Calculated properties

## anion dissociation (AsOBr₃⁻ → AsBr₃⁻ + O, gas phase)
ωB97M-V//ωB97X-D3(BJ) results
remark: not checked against measurements
dissociation energy at 0 K: 4.05 eV

## Sn(NMe2)4 adsorbed on α-quartz SiO2(0001) with 9.7 geminal silanols per nm², associative (non-dissociative) adsorption at 0.70 nm⁻²
r2SCAN+rVV10 results
remark: at best metastable, as a reacted form is lower in r2SCAN+rVV10
net Bader charge on the adsorbate: 0.17 e
vacuum level shift on adsorption: -1.05 eV

## H-covered GaN(000-1), reaction Ga(CH3)3(g) + H* → Ga(CH3)2* + CH4(g) (exchange with a surface group; the molecule's C atom bonds to the surface group's H atom, and the rest of the molecule stays on the surface) at a surface N atom, H on three top atoms in four, 1.05 nm² cell
r2SCAN+rVV10 results
C-H distance at the transition state (a bond that the reaction forms): 1.30 Å
Ga-C distance at the transition state (a bond that the reaction breaks): 2.39 Å
N-H distance at the transition state (a bond that the reaction breaks): 1.48 Å
lower bound on the transition state's imaginary frequency: 1094 cm-1

## wz-Al₀.₇₅Sc₀.₂₅N with a cation-site In concentration of 8.33%, 0 GPa, Al₃₂Sc₁₂In₄N₄₈ quasirandom supercell, single configuration
r2SCAN+rVV10 results
volume per cation site: 23.22 Å³
c/a ratio: 1.562
mean internal parameter u: 0.3891

## gaseous OsOCl4⁺, doublet, cation of: tetrachlorooxoosmium
ωB97X-D3(BJ) results
Os-O distance: 1.631 Å
Os-Cl distance (center to ligand): 2.211 Å
smallest Cl-Os-Cl angle: 85 degrees
largest Cl-Os-Cl angle: 147 degrees
Cl-Os-O angle: 107 degrees

## the reaction CH2CH(C)O* → CHCH(C)O* + H* on Mo(111)
harmonic transition-state theory on optB88-vdW//rev-vdW-DF2 results
remark: the same calculation in rev-vdW-DF2 missed its lab check on barriers
log10 of the forward rate constant in s⁻¹ (200 °C): 6.4
log10 of the forward rate constant in s⁻¹ (300 °C): 7.5
log10 of the forward rate constant in s⁻¹ (400 °C): 8.3
log10 of the backward rate constant in s⁻¹ (300 °C, per site at unit coverages): 3.3

## amorphous indium gallium zinc oxide with an atomic ratio of In:Ga:Zn = 2:2:1, In atom (bonded to 5 O at 2.10 to 2.26 Å), defect-free, melt-quenched sample 8
HSE06 on r2SCAN geometries results
remark: such values missed their lab check, which had only other elements; a learned potential made the glass
quadrupole coupling C_Q of ¹¹⁵In: 204 MHz

## wz-Al₀.₇₅Sc₀.₂₅N with a cation-site La concentration of 16.7%, (0001) thin film under -3% biaxial strain, one quasirandom Al₂₈Sc₁₂La₈N₄₈ supercell, monodomain state
PBEsol results
remark: the same calculation in r2SCAN+rVV10 missed its lab check
piezoelectric constant d33,f of a clamped film (along its normal): 5.04 pm/V